Calculated properties

| Compound | Space group | Theory | Result |
|---|---|---|---|
| orthorhombic HgH2SCl2 | #36 | r²SCAN+rVV10 | nearest neighbours (H–S) 1.36 Å; nearest neighbours (H–Cl) 2.33 Å; nearest neighbours (Hg–S) 2.50 Å |
| orthorhombic Ca5Bi2As2 | #64 | r²SCAN+rVV10 | nearest neighbours (Ca–As) 2.88 Å; nearest neighbours (Ca–Bi) 3.17 Å |
| rhombohedral Rb3Y3PuS8 | #166 | r²SCAN+rVV10 | nearest neighbours (Pu–S) 2.71 Å; nearest neighbours (Y–S) 2.75 Å; nearest neighbours (Rb–S) 3.32 Å |
| triclinic NaCoHP2O7 | #1 | r²SCAN+U | nearest neighbours (H–O) 1.05 Å; nearest neighbours (P–O) 1.50 Å; nearest neighbours (Co–O) 2.05 Å; nearest neighbours (Na–O) 2.34 Å |
| monoclinic KNa3Cu2As2 | #6 | DFT-r2SCAN | nearest neighbours (Cu–As) 2.32 Å; nearest neighbours (Na–As) 3.02 Å; nearest neighbours (Na–Na) 3.13 Å; nearest neighbours (K–Na) 3.21 Å |
| LaMgGeSi | I41/amd | DFT-r2SCAN | nearest neighbours (Ge–Si) 2.38 Å; nearest neighbours (Mg–Ge) 2.81 Å; nearest neighbours (La–Si) 3.16 Å |
| Ba2Sr5Bi3P2 | I4/mmm | r²SCAN+rVV10 | nearest neighbours (Sr–P) 2.84 Å; nearest neighbours (Ba–P) 3.12 Å; nearest neighbours (Ba–Bi) 3.57 Å; nearest neighbours (Sr–Bi) 3.63 Å |
| monoclinic C4H2OS4 | #14 | r²SCAN+rVV10 | nearest neighbours (C–H) 1.09 Å; nearest neighbours (C–O) 1.21 Å; nearest neighbours (C–C) 1.35 Å; nearest neighbours (C–S) 1.73 Å |
| hexagonal CaLa5Zn3 | #193 | DFT-r2SCAN | nearest neighbours (La–Zn) 3.04 Å; nearest neighbours (Ca–Zn) 3.53 Å; nearest neighbours (La–La) 3.56 Å |
| cubic Ru2AlSn | #225 | DFT-r2SCAN | nearest neighbours (Ru–Al) 2.68 Å; nearest neighbours (Ru–Sn) 2.68 Å |
| monoclinic Tl3Dy2SbTe6 | #12 | r²SCAN+rVV10 | nearest neighbours (Sb–Te) 3.07 Å; nearest neighbours (Dy–Te) 3.08 Å; nearest neighbours (Tl–Te) 3.41 Å |
| trigonal AgZnAl | #156 | DFT-r2SCAN | nearest neighbours (Zn–Al) 2.71 Å; nearest neighbours (Ag–Zn) 2.76 Å |
| tetragonal AuGe2Te4 | #111 | r²SCAN+rVV10 | nearest neighbours (Au–Te) 2.69 Å; nearest neighbours (Ge–Te) 2.70 Å |
| trigonal CsAgIrCl6 | #149 | r²SCAN+rVV10 | nearest neighbours (Ir–Cl) 2.33 Å; nearest neighbours (Ag–Cl) 2.66 Å; nearest neighbours (Cs–Cl) 3.41 Å |
| orthorhombic NaCa2Br5 | #63 | r²SCAN+rVV10 | nearest neighbours (Ca–Br) 2.80 Å; nearest neighbours (Na–Br) 2.87 Å |
| hexagonal La10In3Sn3 | #189 | DFT-r2SCAN | nearest neighbours (La–La) 3.22 Å; nearest neighbours (La–In) 3.27 Å; nearest neighbours (La–Sn) 3.28 Å |